With r2SCAN+U, we obtain for the (10-14) surface of Cu2O3 in R-3c an ionization energy of 6.74 eV.
Calculations on the (110) face of orthorhombic AuNaO2 in Cmcm, orthorhombic with r2SCAN+rVV10 yield an ionization energy of 4.78 eV.
With r2SCAN, we obtain for the (001) face of monoclinic MoRb2O4 in C2/m, monoclinic an ionization energy of 6.62 eV.
With r2SCAN+rVV10, we obtain for the (011) surface of PbIn2Te2Se2 in Cccm an ionization energy of 6.12 eV.
Calculations on the (110) face of orthorhombic AlY3S6 in Cmc2_1, orthorhombic with r2SCAN+rVV10 yield an ionization energy of 5.97 eV.
With r2SCAN+rVV10, we obtain for the (001) face of tetragonal DySF in P4/nmm, tetragonal (remark: 4f levels left out) an ionization energy of 6.93 eV.
Calculations on the (110) face of tetragonal SnHgRb2Te4 in I-42m, tetragonal with r2SCAN+rVV10 yield an ionization energy of 3.40 eV.
Calculations on the (10-1) face of triclinic TaBi3O7 in P-1, triclinic with r2SCAN+rVV10 yield an ionization energy of 4.85 eV.